Computed values

When cubic LiScPtSi (space group #216) ((001) in-plane biaxial strain of -2%) is calculated with r2SCAN, the ρ_calc is 7.875 g/cm^3, the mean nearest-neighbour distance is 2.662 angstrom, the minimum first-shell distance around Si is 2.662 angstrom, the longest Si–X distance (X = first-shell neighbor) is 2.662 angstrom and the lattice strain perpendicular to the (001) planes is 2.353 %.